DFT results

With MGGAC, we obtain for ordered MgSe0.5Te0.5 in #123 (+3.38% shear, axes [100] and [001]) a calculated Eg (direct) of 1.959 eV.

With r2SCAN, we obtain for 2H-CuScO2 (pressurized to 2.5 GPa) a lowest zone-centre optic mode frequency (negative when imaginary) of 42.18 1/cm, a mean κ_lat (T = 300 K) of 24.47 W m-1 K-1, an in-plane (⊥ c) lattice thermal conductivity at 300 K of 21.69 W m-1 K-1, a c-axis lattice thermal conductivity at 300 K of 30.04 W m-1 K-1 and an average κL at 300 K (isotopically pure) of 25.08 W m-1 K-1.